First-principles data

- ordered Ge0.4Si0.6 (space group C2/m, No. 12), boron-on-silicon substitution (next to 4 Ge), 1 in every 18 substituted: MS2 (remark: doubtful: it includes the strain energy of another functional's geometry) energy of substitution 1.01 eV
- ordered In0.5Ga0.25Al0.25P (space group P3m1, No. 156), mercury-on-aluminum substitution, 1 in every 4 substituted: DFT (LDA) (remark: doubtful: it includes the strain energy of another functional's geometry) energy of substitution 2.01 eV
- ScGaAl2O6 (space group R3, No. 146), indium-on-gallium substitution, 1 in every 4 substituted: DFT-PBE (remark: doubtful: it includes the strain energy of another functional's geometry) energy of substitution 1.02 eV
- rock-salt HfC (space group Fm-3m, No. 225), boron-on-carbon substitution, 1 in every 16 substituted: DFT-PBE energy of substitution 1.27 eV